| Compound | Symmetry | Case | Theory | Remark | Result |
|---|---|---|---|---|---|
| diamond cubic Si | Fd-3m | C on Si's site next to Zn on Si's site, in its lowest form at each charge | r²SCAN | - | (−/2−) CTL above the VBM 0.48 eV; pressure coefficient of ε(-1/-2) − E_V -3 meV/GPa; pressure dependence of the (-1/-2) level depth below E_C, d(E_C − E_T)/dP -14 meV/GPa |
| amorphous multicomponent oxide with In, Ga and Zn cations in a mole ratio of 1:3:2 | - | Zn atom (bonded to 4 O; 2.92 Å from the defect) at an O vacancy (charge +2; the missing O was bonded to 1 In and 2 Ga; nearest metals Ga at 2.4 Å, In at 2.5 Å, Ga at 2.5 Å, Zn at 2.9 Å and Zn at 3.3 Å) | LAK on r2SCAN geometries | such values missed their lab check; a learned potential made the glass | electric quadrupole interaction constant C_Q(⁶⁷Zn) 10.4 MHz |
| Ti5Si3 (pentatitanium trisilicide) | P63/mcm, No. 193 | iridium diffusing by the vacancy mechanism, Ti sublattice, paired with V_Ti, rich limits at the elemental references or the onset of spontaneous vacancy formation, other compounds not considered | RPBE on r2SCAN geometries | the same calculation in r2SCAN missed its lab check; diffusion in real samples may be far faster | Q with thermal equilibrium vacancies (Ti-rich limit) 5.14 eV; Q with thermal equilibrium vacancies (Si-rich limit) 3.94 eV |
| near-interface Si dangling bond backed by three Si, HfSiO4 on Si(001) | - | 0.5 Å into the Si from interface 2, the lower (001) face of Si against HfSiO4, total charge 0, reaction: Si• + H2O → Si-OH + H | HISS | one path at one site in one model; the released atom ends up bonded, not free; an end point may not be fully relaxed; more than one step, with one saddle converged; the path dips below its start; not checked against measurements | E_a (forward) 1.02 eV |
| defect complex of an oxygen vacancy and an added selenium atom near the a-SiO2/a-InGaZnO4 heterointerface | - | 0.8 Å into the a-InGaZnO4 from interface 1 | TASK | one site in one model; the glass itself may hold the carrier; the same calculation in HSE06 missed its lab check | (+2/0) charge transition level above the a-InGaZnO4 VBM 0.91 eV |
| a bilayer of GaSe-type Ga2SSe (S-Ga-Ga-Se from the bottom) on H-MoTe2 in AbA AbbA stacking | - | sites lettered from the bottom, anions in capitals, strained to a common lattice | optB86b-vdW | not checked against measurements | Δφ (electrostatic potential in vacuum, above minus below) 258.1 mV |
| one H sitting in an O vacancy of amorphous In-Nb oxide having In:Nb = 5:1 | - | averaged over sites, Fermi level at E_C, chemical potentials from ½O2 and ½H2 | DD-PBE0 | a learned potential made the glass; not checked against measurements; single trapped electrons weren't searched, and may be lower in hybrids | defect formation energy, q = +1 3.33 eV |
| low quartz (silica) | - | zirconium–copper defect pair (Zr_Si–Cu_i), charge +2, spin 1/2, about C1 symmetry, nucleus: Zr with 4 O at 1.88 to 2.06 Å, part of the defect, 3.0 Å from the atom with the most spin | HSE | - | net spin within the atom's Voronoi cell -0.003 electrons; s-projected spin magnetization within the atom's PAW sphere -0.001 electrons; d-projected spin magnetization within the atom's PAW sphere -0.003 electrons |
| Ge(111), with one F on each top Ge atom | - | etch step (*Ge)3GeF + HCl(g) → (*Ge)2GeClF + *GeH (HCl breaking the Ge-Ge back bond), 1.25 nm² cell | r2SCAN+rVV10 | - | Ge-Cl separation at the saddle point (bond formed in the reaction) 2.31 Å; Ge-H separation at the saddle point (bond formed in the reaction) 1.83 Å; chlorine-hydrogen distance in the transition-state geometry, for the bond that breaks 1.52 Å; Ge···Ge separation in the transition state, a bond that is broken 3.00 Å; minimum possible magnitude of the TS imaginary frequency 581 cm-1 |
| non-crystalline Ga-Zn oxide of metal composition Ga:Zn = 5:1 | - | O atom (bonded to 3 Ga; 3.07 Å from the defect) at an O vacancy with one H 3.9 Å away (charge +1; as H on metal; the missing O was bonded to 3 Ga; the metals nearest to the vacant site are Ga at 1.8 Å, Ga at 2.1 Å, Ga at 2.4 Å, Ga at 2.9 Å and Ga at 3.2 Å) | r²SCAN | such values missed their lab check; a learned potential made the glass | ¹⁷O NMR quadrupolar coupling parameter C_Q 6.08 MHz; electric field gradient asymmetry parameter 0.08 |
| bixbyite yttria | - | germanium–vacancy defect pair (Ge_Y–V_Y), net charge -2, on 6-fold Y (Y–O distance 2.28 Å) and 6-fold Y (Y–O distances 2.25 to 2.33 Å) sites | r²SCAN | - | Bader charge of one O atom 1.5 Å from the defect center -1.35 e; Bader charge of one O atom 1.6 Å from the defect center -1.37 e; Bader charge of one Y atom 2.8 Å from the defect center 2.20 e; Bader charge of one O atom 2.8 Å from the defect center -1.42 e; Bader charge of one O atom 3.0 Å from the defect center -1.43 e; Bader charge of one Y atom 3.1 Å from the defect center 2.21 e |
| Mo/o-Hf0.5Zr0.5O2/Mo stack in short circuit ((001)-oriented Pca2_1 film, (110)-oriented metal) | - | 8 cation planes thick, ordered alloy, bcc Mo strained to fit the film, abrupt single-domain model, polarization counted from cubic fluorite, with Mg in place of all the outermost cations and 1 O removed for each outermost cation at its top interface, polarized away from the top interface | HSE06 band edges on the r2SCAN+rVV10 line-up | this method missed its lab check; the film became distorted at an interface | E_C − E_F at the interface that the polarisation points away from 2.91 eV; Φ_n (P pointing toward the interface) 1.81 eV; p-type SBH (polarization away from the interface) 2.86 eV; hole barrier height for polarization directed toward the interface 3.96 eV |
| Al3Zr (zirconium trialuminide) | I4/mmm, No. 139 | freestanding 0.44 nm (101) film, D023, 9 atomic planes, Al on top and bottom, termination cut 0.49 Å over the next Al layer, 300 K, j ∥ [1-1-1] | RPBE on rescaled r2SCAN geometries | not checked against measurements; the relaxation wasn't fully converged; functionals differ widely on its moments | ballistic conductance per unit width G/W 3.10 G₀/nm; G_ballistic/A 0.543 ×10¹⁵ S/m²; ratio of ballistic conductance per cross-sectional area to that of the bulk 1.78; bulk-normalized conductivity (CRTA, same τ as bulk) 0.786 |
| fluorinated monoclinic HfO2(001), with 7.6 bridging F per nm² | - | C atom (bonded to 2 H and 2 C; one of 2 alike) of intact adsorbed Ru(EtCp)2, coverage 0.95 per nm² | PBEsol ΔSCF on r2SCAN+rVV10 geometries | its lab check passed, but had no case like this; one of several forms of this termination; the surface is metastable, as it has a lower form | C 1s binding energy (referenced to the vacuum level of the adsorbate-free surface, calibrated to one measured line) 290.29 eV |
| non-crystalline In-Ga oxide of metal composition In:Ga = 1:1 | - | O atom (bonded to 3 In and 1 Ga; 3.13 Å from the defect) at an O vacancy holding one H (charge +1; as H on metal; the missing O was bonded to 2 In and 1 Ga; nearest metals Ga at 1.7 Å, In at 2.2 Å, In at 2.3 Å, In at 3.6 Å and In at 3.7 Å) | HSE06 on r2SCAN geometries | such values missed their lab check; a learned potential made the glass | ¹⁷O NMR quadrupolar coupling parameter C_Q 1.46 MHz |
| ZnSe (zinc selenide) | - | indium–lithium defect pair (In_Zn–Li_Zn), charge 0, Cs symmetry, local vibrational mode: the 3rd highest of 3, mainly a stretch of Se-Li | r²SCAN | - | fraction of the mode's kinetic energy localized on the defect's Li atom 0.94; fractional contribution to the mode kinetic energy from a Se neighbour 2.50 Å away from the Li of the defect 0.04; angle of the mode eigenvector to a ⟨111⟩ axis at the defect's lithium atom 5 degrees |